{"formula": "HCl adsorbed on Cl-precovered Rh(211) with 5.6 Cl atoms per nm²", "case": "lateral cell area: 1.07 nm²", "xc": "rev-vdW-DF2", "remark": "this method missed its lab check on clean surfaces", "adsorption energy ΔE_ads (exothermic negative) [eV]": -0.51}
{"formula": "Al(CH3CH(CH2)CH3)2(CH2CHCH2) adsorbed at the Al termination of NiAl(100)", "xc": "optB88-vdW//rev-vdW-DF2", "remark": "the same calculation in rev-vdW-DF2 missed its lab check", "adsorption energy ΔE_ads (exothermic negative) [eV]": -3.18, "formation energy relative to Al(s), CH4(g) and H2(g) [eV]": 5.05}
{"formula": "ZnEt2 adsorbed on bare IrO2(110)", "case": "coverage 0.83 per nm², intact", "xc": "r2SCAN+rVV10", "remark": "this method missed its lab check; the thin slab distorts; at best metastable, as a reacted form is lower in r2SCAN+rVV10", "adsorbate binding energy Eb (more negative = stronger binding) [eV]": -2.40}
{"formula": "BCl3* on rutile GeO2(110) fluorinated with 5.6 on-top and 5.6 bridging F per nm²", "case": "not dissociated, surface concentration 0.93E14 cm-2", "xc": "rev-vdW-DF2//r2SCAN+rVV10", "remark": "not checked against measurements; depends on the slab's thickness; at best metastable, as a reacted form is lower in r2SCAN+rVV10", "adsorbate binding energy Eb (more negative = stronger binding) [eV]": -0.29}
{"formula": "Si2Cl6(ads) on (Co,Si)-terminated CoSi(100) with CH2CHCH2(ads) already present at 2.6 nm⁻²", "case": "lateral cell area: 1.17 nm²", "xc": "r2SCAN+rVV10//rev-vdW-DF2", "remark": "the same calculation in rev-vdW-DF2 missed its lab check on clean surfaces; it may split as it lands; the slab's lower magnetic state isn't used", "adsorption energy ΔE_ads (exothermic negative) [eV]": -1.61}
{"formula": "Mo((CH3)3CN)2(N(CH3)2)2 adsorbed on Mo(321) precovered with 5.4 CO per nm²", "case": "lateral cell area: 1.67 nm²", "xc": "optB88-vdW//rev-vdW-DF2", "remark": "the same calculation in rev-vdW-DF2 missed its lab check on clean surfaces", "adsorption energy ΔE_ads (exothermic negative) [eV]": -3.52}
{"formula": "AlH3(N(CH3)3) adsorbed on Al-terminated RuAl(100) precovered with 1.9 dmbd per nm²", "case": "1.61 nm² cell, dmbd: 2,3-dimethylbutadiene", "xc": "rev-vdW-DF2", "remark": "this method missed its lab check on clean surfaces", "adsorption energy ΔE_ads (exothermic negative) [eV]": -2.04}
{"formula": "Rh(CH2CHCH2)(CO)2(ads) on (Al,Rh)-terminated RhAl(110) with CH3(ads) already present at 5.9 nm⁻²", "case": "lateral cell area: 1.01 nm²", "xc": "optB88-vdW//rev-vdW-DF2", "remark": "the same calculation in rev-vdW-DF2 missed its lab check on clean surfaces", "adsorption energy ΔE_ads (exothermic negative) [eV]": -2.11, "E_ads − E_ads(clean surface), positive if weaker [eV]": 0.79}
{"formula": "PH3* on Al/Cu-terminated θ-CuAl2(101)", "xc": "rev-vdW-DF2", "remark": "this method missed its lab check", "adsorption energy ΔE_ads (exothermic negative) [eV]": -0.60}
{"formula": "Al(MeCp) adsorbed on Al-terminated D023-ZrAl3(110)", "xc": "r2SCAN+rVV10//rev-vdW-DF2", "remark": "the same calculation in rev-vdW-DF2 missed its lab check", "adsorption energy ΔE_ads (exothermic negative) [eV]": -2.24, "formation energy relative to Al(s), CH4(g) and H2(g) [eV]": 6.09}
{"formula": "Si2Cl6 on tetragonal MoSi2(112), Si-terminated, precovered with CO (8.1 nm⁻²)", "case": "lateral cell area: 1.24 nm²", "xc": "r2SCAN+rVV10//rev-vdW-DF2", "remark": "the same calculation in rev-vdW-DF2 missed its lab check on clean surfaces; the surface itself rearranges; the layer rearranges into a lower form than its reference; an adsorbed state may be short-lived; the layer has a lower arrangement that the search missed; may include a further rebuilding of the surface", "adsorption energy ΔE_ads (exothermic negative) [eV]": -0.56, "E_ads − E_ads(clean surface), positive if weaker [eV]": 0.04}
{"formula": "IrF6(ads) on CO-precovered Ir(111) with a CO areal density of 5.8 × 10^14 cm⁻²", "case": "lateral cell area: 1.03 nm²", "xc": "optB88-vdW//rev-vdW-DF2", "remark": "the same calculation in rev-vdW-DF2 missed its lab check on clean surfaces", "adsorption energy ΔE_ads (exothermic negative) [eV]": -2.52}